First-principles data

| formula | symmetry | case | functional | remark | result | experimental value |
|---|---|---|---|---|---|---|
| Cl/Si(100)-(2×1) with Cl-Si-Si-Cl dimers | - | etch step (*O)(*Si)(*SiCl)SiCl + HCl(g) → (*Si)(*SiCl)SiCl2···*OH (HCl adding across the Si-O back bond; O inserted in one of its back bonds), 1.18 nm² surface cell | RPBE//r²SCAN+rVV10 | not checked against measurements | E$_{ads}$ = E(surface + reactant) − E(surface) − E(reactant) 0.03 eV; product energy relative to the separated reactants 1.82 eV; E(product) − E(separated reactants) at the best site found 1.65 eV | - |
| methyl-functionalized amorphous SiO$_{2}$ (model of SiOCH) with 2.8 Si-CH$_{3}$/nm² and 1.4 OH/nm² | - | reaction O-H* + TaCl5 → O-TaCl4* + HCl, 1.45 nm² supercell | ωB97M-V//r²SCAN+rVV10 | not checked against measurements; one patch of a glass that a learned potential made; the slab may have a lower form | reaction energy with the products still adsorbed, referenced to the separated reactants -0.72 eV; reaction energy including product desorption, relative to the separated reactants -0.50 eV; byproduct desorption energy, E$_{des}$ 0.22 eV | - |
| In-Ga-Zn oxide (amorphous, 2:1:1 metal atomic ratio) | - | O atom (bonded to 2 Ga and 2 Zn; 3.06 Å from the defect) at interstitial H (charge -1; as a hydroxyl; nearest metals Ga at 2.3 Å, Ga at 2.4 Å, Zn at 2.6 Å, Zn at 2.6 Å and Zn at 2.6 Å) | DFT (r2SCAN) | not checked against measurements; a learned potential made the glass; it may ionize in a larger cell; metals trap two of the electrons, and in HSE06 such forms are almost never as stable as charge +1; without the cell's charged background, about 0.2 eV higher per unit of positive charge; with the core hole its sign may differ | initial-state O 1s binding energy relative to the average for oxygen in the defect-free film 0.83 eV; ΔE$_{B}$(O 1s, initial state) with respect to the same site in the defect-free cell -0.13 eV | - |
| CH$_{2}$C(OH)CHCO* → CH$_{2}$C(O)CHCO* + H* on Rh(111) | - | - | harmonic transition-state theory on RPBE//rev-vdW-DF2 | - | 200 °C forward rate constant, log10(k/s⁻¹) 7.3; 300 °C forward rate constant, log10(k/s⁻¹) 8.2; 400 °C forward rate constant, log10(k/s⁻¹) 8.9; log10 of the reverse reaction rate per site in s⁻¹ at unit coverages and 300 °C 6.0; log10 of the probability of reaction per surface impingement from the gas at 300 °C -0.4 | - |
| formation of the ZrCl$_{3}$⁺/OAc⁻ ion pair in electron collisions with free ZrCl$_{3}$(OAc) molecules | - | - | r²SCAN-D4//ωB97X-D3(BJ) | not checked against measurements | thermochemical reaction threshold ΔE(0 K) 9.92 eV | - |
| the reaction CH3O* → CH3* + O* on Si-terminated tetragonal MoSi2(112) | - | - | RPBE//rev-vdW-DF2 | not checked against measurements | reaction energy with each species adsorbed separately -0.78 eV | - |
| a-In-Zn-O (cation ratio In:Zn = 1:1) | - | Zn atom (neighbours O at 1.91, 1.96, 1.97 and 2.04 Å; nearest metal In at 2.91 Å; 3.96 Å from the defect) at interstitial H (charge +1; as a hydroxyl; nearest metals In at 2.3 Å, Zn at 2.5 Å, In at 2.6 Å, In at 2.6 Å and In at 2.9 Å) | LAK on r²SCAN geometries | such values missed their lab check; a learned potential made the glass | C_Q (e²qQ/h) of ⁶⁷Zn 14.2 MHz; quadrupolar asymmetry parameter η$_{Q}$ 0.41 | - |
| reaction Pt(MeCp)* → Pt* + (MeCp)* on Si-terminated PtSi(011) (axes b < a < c) | - | - | harmonic transition-state theory on rev-vdW-DF2 | this method missed its lab check on barriers; the saddle is mainly another motion than the bond's breaking | 200 °C forward rate constant, log10(k/s⁻¹) 6.6; 300 °C forward rate constant, log10(k/s⁻¹) 7.7; 400 °C forward rate constant, log10(k/s⁻¹) 8.5; log10 of the reverse reaction rate per site in s⁻¹ at unit coverages and 300 °C 11.1 | - |
| MoF6 adsorbed on Mo(110) precovered with 3.6 CH3 per nm² | - | 1.12 nm² cell | RPBE//rev-vdW-DF2 | the same calculation in rev-vdW-DF2 missed its lab check on clean surfaces; it may split as it lands | adsorption energy E$_{ads}$ (negative = bound) -1.71 eV; ΔΔE_ads vs. clean surface (positive = weaker binding) -0.25 eV | - |
| Ti-for-Te substitution in a freestanding 2H-phase MoTe$_{2}$ monolayer | - | - | hybrid DFT (HSE06) | the same atoms are lower as another defect; such values missed their lab check | (0/1-) defect level above the top of the valence band 1.33 eV; (0/1-) defect level below the bottom of the conduction band 0.24 eV; (0/-1) charge transition level relative to the vacuum level -3.89 eV | - |
| hydroxylated HfO$_{2}$ (monoclinic) ($\bar{1}$11), 2.3 terminal + 2.3 bridging OH/nm^2 | - | reaction O-H* + TaCl5 → O-TaCl4* + HCl (first ligand exchange), 1.31 nm² surface cell | transition-state theory on RPBE//r²SCAN+rVV10 | r2SCAN+rVV10 missed its lab check on barriers; other bonds change too; the products lie above the transition state; the saddle may be that of another motion | log k (base 10, s⁻¹) referenced to the adsorbed state, T = 100 °C -2.1; log k (base 10, s⁻¹) referenced to the adsorbed state, T = 200 °C 1.2; log k (base 10, s⁻¹) referenced to the adsorbed state, T = 300 °C 3.3; log k (base 10, s⁻¹) referenced to the adsorbed state, T = 400 °C 4.8 | - |
| ZnO (space group P63mc) doped with 1.2×10²¹ cm⁻³ Ti (2.78% of the Zn sublattice) | - | periodic neutral impurities, r2SCAN lattice of the undoped host, spin-orbit coupling neglected | HSE06 on r²SCAN geometries | not checked against measurements | magnetic moment per dopant atom 0.55 μ_B; magnetic moment of the titanium atom 0.02 μ_B; magnetic moment on the nearest neighbors of Ti 0.00 μ_B | - |
| h-BN-like layered hexagonal ZnO (layers held flat) | - | pinned to the wurtzite polymorph's (0001) surface mesh, biaxial in-plane strain of -2% | DFT (r2SCAN) | not checked against measurements | a-axis lattice constant 3.171 angstrom; c-axis lattice parameter 5.063 angstrom | - |
| wurtzite-type ZnO with magnesium substituted on 33.3% of the cation sites | - | (0001) film, ε$_{xx}$ = ε$_{yy}$ = 0%, single SQS cell (Zn$_{32}$Mg$_{16}$O$_{48}$), single ferroelectric domain | DFT (r2SCAN) | not checked against measurements | C$_{11}$ 207 GPa; C$_{12}$ 119 GPa; C$_{13}$ 106 GPa; C$_{33}$ 197 GPa; C$_{44}$ 44 GPa | - |
| a-In-Ga-O (cation ratio In:Ga = 1:2) | - | H atom (of a hydroxyl; nearest O at 0.969 and 2.43 Å; its O has Ga at 2.08 Å (which has 6 O), Ga at 2.09 Å (6 O), In at 2.26 Å (4 O)) at interstitial H (charge -1; as a hydroxyl; nearest metals Ga at 2.3 Å, Ga at 2.5 Å, In at 2.7 Å, Ga at 2.9 Å and In at 3.1 Å) | HSE06 on r²SCAN geometries | such values missed their lab check, which had only other elements; a learned potential made the glass; metals trap two of the electrons, and in HSE06 such forms are almost never as stable as charge +1 | ²H quadrupole coupling constant C_Q 0.295 MHz; quadrupolar asymmetry parameter η$_{Q}$ 0.01 | - |
| clean (111) surface of copper | - | reaction [C6H6N]* + Ru(EtCp)2 → EtCp* + [C6H6N]Ru(EtCp) (Ru(EtCp)2 = bis(ethylcyclopentadienyl)ruthenium) at a full inhibitor layer of aniline (bound by aniline → C6H6N* + ½ H2; 5.4 per nm²), at a gas pressure of 10 Pa, in a 1.48 nm² simulation cell | transition-state theory on rev-vdW-DF2//r²SCAN+rVV10 | not checked against measurements; a surface atom is drawn up, over an unknown barrier; from a constrained structure, not a true saddle; the final products' energy is unknown; with estimated vibrations | log10(r$_{net}$ / s⁻¹) per site at 150 °C, competing reactions neglected -30.6; log10(r$_{net}$ / s⁻¹) per site at 250 °C, competing reactions neglected -24.9; log10(r$_{net}$ / s⁻¹) per site at 350 °C, competing reactions neglected -20.9 | - |
| amorphous InGaZnO$_{4}$ quenched at 270 K/ps | - | O atom (bonded to 2 Ga and 1 Zn; 2.93 Å from the defect) at interstitial H (charge +1; as a hydroxyl; nearest metals Ga at 2.5 Å, Zn at 2.5 Å, Ga at 2.7 Å, Ga at 3.4 Å and In at 3.4 Å) | DFT (r2SCAN) | not checked against measurements; a learned potential made the glass; without the cell's charged background, about 0.2 eV higher per unit of positive charge; with the core hole its sign may differ | initial-state O 1s binding energy relative to the average for oxygen in the defect-free film 0.04 eV; ΔE$_{B}$(O 1s, initial state) with respect to the same site in the defect-free cell 0.12 eV | - |
| GaP | - | interstitial aluminum ($\mathrm{Al_{i}}$) diffusion, path: the lowest for long-range travel, charge +3 | DFT (r2SCAN) | not checked against measurements | energy barrier to migration with the cell volume changed hydrostatically by -1.5% 1.190 eV; energy barrier to migration with the cell volume changed hydrostatically by +1.5% 1.182 eV; lowest migration barrier over all orientations under -2% biaxial strain in the (001) plane 1.184 eV; lowest migration barrier over all orientations under +2% biaxial strain in the (001) plane 1.166 eV; E$_{m}$ under [110] uniaxial stress at -1% strain (most favourable orientation) 1.177 eV; E$_{m}$ under [110] uniaxial stress at +1% strain (most favourable orientation) 1.175 eV | - |
| clean (0001) surface of ruthenium | - | reaction [C4H7O]* + Ru(dmbd)(CO)3 → [C4H7O]Ru(dmbd)(CO)2* + CO (Ru(dmbd)(CO)3 = tricarbonyl(2,3-dimethylbutadiene)ruthenium) at a full inhibitor layer of butanal (bound by butanal → C4H7O* + ½ H2; 3.8 per nm²), less one molecule per cell,, 1.57 nm² supercell | optB88-vdW//r²SCAN+rVV10 | not checked against measurements | reaction energy including product desorption, relative to the separated reactants -0.56 eV | - |
| gas-phase DEA channel Al(NCO) + e⁻ → Al⁻ + NCO | - | - | r²SCAN-D4//ωB97X-D3(BJ) | not checked against measurements | thermochemical reaction threshold ΔE(0 K) 4.56 eV | - |
| atomic H adsorbed on Al/Ni-terminated NiAl(110) precovered with 1.8 Ni(Cp) per nm² | - | surface cell area 1.64 nm² | optB88-vdW//rev-vdW-DF2 | the same calculation in rev-vdW-DF2 missed its lab check on clean surfaces | E$_{form}$ (ref. H$_{2}$(g)) -0.35 eV | - |
| one Au atom on free-standing monolayer 1T-SnS2 with two S vacancies, one in each face and as close as they can be | - | - | RPBE on r²SCAN+rVV10 geometries | not checked against measurements; leaving the opening costs more | through-plane migration barrier across the sheet from the landing site 0.94 eV | - |
| In-Ga-Zn oxide (amorphous, 1:3:2 metal atomic ratio) | - | Ga atom (neighbours O at 1.85, 1.86 and 1.90 Å; H at 1.62 Å; nearest metal Ga at 2.83 Å; 1.62 Å from the defect) at an O vacancy holding one H (charge 0; as H on metal; the missing O was bonded to 2 Ga and 1 Zn; nearest metals Ga at 1.8 Å, Ga at 1.9 Å, Zn at 2.6 Å, Ga at 3.5 Å and Zn at 3.6 Å) | HSE06 on r²SCAN geometries | a learned potential made the glass; this form is never the stable one in HSE06 | s-orbital spin population in the atom's PAW sphere 0.045 electrons; l = 1 projected spin population in the atom's PAW augmentation sphere 0.044 electrons; d contribution to the atomic spin moment inside the PAW sphere 0.002 electrons | - |
| clean amorphous Al$_{2}$O$_{3}$ surface | - | top Al atom (originally bonded to 3 O) carrying 3 Cl and 2 PMe3 (the surface has 3 H on its O atoms), 1.11 nm² surface cell | r²SCAN+rVV10 | a state may be metastable; one patch of a glass that a learned potential made | Al Bader charge 2.46 e; total Bader charge on the ligands -2.43 e; outward shift of the Al atom 2.14 angstrom; shortest Al–surface bond length 1.84 angstrom; number of bonds anchoring the aluminum atom to the surface that remain 1 | - |
| gas-phase dissociative ionization e⁻ + YCl3(SMe2) → YCl2(SMe2)⁺ + Cl + 2 e⁻ | - | - | PBE0-D3(BJ)//ωB97X-D3(BJ) | not checked against measurements | thermochemical reaction threshold ΔE(0 K) 11.05 eV | - |
| 4H-SiC | P6$_{3}$mc, No. 186 | vanadium at the carbon position, 4H phase, k site of the C sublattice, net charge +3, off-center relaxation of V to a vacancy–interstitial-type geometry, N$_{def}$ = 1 x 10^20 cm^-3, no phonon scattering by free electrons or holes, RTA solution at T = 300 K | r²SCAN + T-matrix and Boltzmann transport | this method missed its lab check on dopants that give free carriers; the defect's scattering is probably a little low | frequency below which phonons carry 50% of the heat 2.2 THz; phonon mean free path Λ corresponding to a normalized cumulative thermal conductivity of 50% 2200 nm | - |
| Ag | Fm-3m | (110) surface, unreconstructed | LDA on rescaled PBEsol geometries | not checked against measurements | vacuum work function 4.6 eV | work function 4.52 eV (single crystal, (110) face, photoelectric) |
| MoN | Pnma | Al migration by the interstitial mechanism, axes b < c < a | PBEsol on r²SCAN geometries | not checked against measurements; the perfect host can distort, which makes this less sure | diffusion barrier along [010] 2.46 eV; migration barrier in all three dimensions 2.65 eV; E$_{sol}$ of Al at the highest saddle point (μ_Al = E$_{bulk}$) 8.99 eV | - |
| Ga$_{2}$O$_{3}$ in the amorphous phase | - | Ga atom (bonded to 4 O; 2.92 Å from the defect) at interstitial H (charge -1; as H on metal; nearest metals Ga at 1.5 Å, Ga at 2.9 Å, Ga at 2.9 Å, Ga at 3.0 Å and Ga at 3.3 Å) | DFT (r2SCAN) | such values missed their lab check; a learned potential made the glass; usually not the lowest form at this charge | ⁷¹Ga quadrupolar coupling constant C_Q -21.7 MHz; quadrupolar asymmetry parameter η$_{Q}$ 0.24 | - |
| In-Ga-Zn oxide (amorphous, 2:1:3 metal atomic ratio) | - | In atom (bonded to 6 O; 3.89 Å from the defect) at an O vacancy holding two H (charge 0; as two H on metals; the missing O was bonded to 1 In, 1 Ga and 2 Zn; nearest metals Ga at 1.9 Å, Zn at 2.1 Å, Zn at 2.1 Å, In at 2.4 Å and Zn at 3.3 Å) | LAK on r²SCAN geometries | such values missed their lab check, which had only other elements; a learned potential made the glass | C_Q (e²qQ/h) of ¹¹⁵In -268 MHz | - |
| (111) surface of diamond covered with hydrogen except at the reaction site | - | reaction H(g) + CH3* → CH2* + H2(g) (abstraction by a radical) at a surface C atom, next to an H-covered C atom, in-plane cell area 0.88 nm² | transition-state theory on HSE06-D3(BJ)//r²SCAN+rVV10 | r2SCAN+rVV10 missed its lab check on barriers | base-10 logarithm of the per-site rate (s⁻¹, per free site) of barrier crossing from the gas at 1 Torr and 700 °C 3.5; base-10 logarithm of the per-site rate (s⁻¹, per free site) of barrier crossing from the gas at 1 Torr and 900 °C 3.8; base-10 logarithm of the per-site rate (s⁻¹, per free site) of barrier crossing from the gas at 1 Torr and 1100 °C 4.0 | - |
| short-circuited SrRuO$_{3}$(001)/wurtzite Al$_{0.67}$Sc$_{0.33}$N(0001)/SrRuO$_{3}$(001) capacitor with SrO-terminated electrodes | - | 8 cation planes thick, ordered alloy with zigzag chains of the rarer cation, cubic perovskite SrRuO3 strained to fit the film, abrupt single-domain model, polarity named as it started, planes counted from the interface that the polarization points away from | r²SCAN+rVV10 | not checked against measurements; the electrode is strained by up to 6.2%; the film didn't stay uniform, so its phase and any polarization are only the starting ones; an electrode reconstructed | average atoms-in-molecules (AIM) charge per cation in cation layer 1 2.22 e; average atoms-in-molecules (AIM) charge per cation in cation layer 2 2.23 e; average atoms-in-molecules (AIM) charge per cation in cation layer 3 2.23 e; average atoms-in-molecules (AIM) charge per cation in cation layer 4 2.23 e; average atoms-in-molecules (AIM) charge per cation in cation layer 5 2.23 e; average atoms-in-molecules (AIM) charge per cation in cation layer 6 2.23 e | - |